DFT results

## CsBaSb [P4/nmm]
r2SCAN results
electronic permittivity by r2SCAN: 5.87

## Sr3CaTiO6 [I4mm]
r2SCAN results
net moment: 0.00 μB/atom

## Fe6Rh9Sn5 [I-4]
PBE results
largest atomic moment: 3.13 μB
magnetisation: 0.79 T
size of the spin polarisation at Fermi level: 31 %
lead of parallel spins over the best other order: 62 meV per magnetic atom

## Rb3Co3F14 [C2/m]
r²SCAN+U results
calculated least direct gap: 2.22 eV